Calculated properties

| crystal | case | theory | remark | quadrupole coupling C_Q of ¹¹⁵In [MHz] |
|---|---|---|---|---|
| amorphous InGaZnO4 (cooled at 3 K/ps) | In atom (bonded to 5 O at 1.98 to 2.32 Å), defect-free, quenched sample 3 | r2SCAN with semicore states | such values missed their lab check, which had only other elements; a learned potential made the glass | -278 |